DFT results

SnGeSiO6 [P312] by DFT-r2SCAN (remark: signs depend on the cell's orientation) → frequency-doubling coefficient d22 0.39 pm/V
Al2Sn2S5 [Pna21] by DFT-r2SCAN (remark: signs depend on the cell's orientation) → frequency-doubling coefficient d33 22.9 pm/V, frequency-doubling coefficient d32 11.9 pm/V, frequency-doubling coefficient d31 -0.91 pm/V